compound; system; functional; remark; result
anatase TiO2:Zn,Sb (1 Zn and 2 Sb at Ti sites, 16-formula-unit cell); most stable of the configurations tested, unstressed C2 structure, axes as in ideal anatase with a ≤ b, single-domain constant-strain values at 0 K; r2SCAN+rVV10 with PBEsol's Born charges and ε∞; this method missed its lab check; "dielectric constant along b between fields of ±1 MV/cm 44.8; b-axis induced polarization at E = 1 MV/cm (stiffer bias polarity) 3.85 μC/cm²; ESD at 1 MV/cm along b (stiffer bias polarity) 1.91 J/cm³; P(1 MV/cm) − P(0) along the softer sense of b 3.90 μC/cm²; dielectric energy density at 1 MV/cm applied in the more easily polarised sense of the b axis 1.95 J/cm³"
perovskite-structured KNbO3; (111) film strained biaxially by +2%, Cm symmetry, apc ≤ bpc ≤ cpc, monodomain, 0 K, clamped lattice; DFT-PBEsol; "the same calculation in r2SCAN+rVV10 missed its lab check; the cell is polar, so this may be a frozen ferroelectric's response"; "ΔD/(ε0 ΔE) normal to the film between E = ±1 MV/cm 31.5; out-of-plane polarization change ΔP⊥ under a field of 1 MV/cm applied in the stiffer sense 2.70 μC/cm²; out-of-plane Wst at 1 MV/cm (stiffer field polarity) 1.35 J/cm³"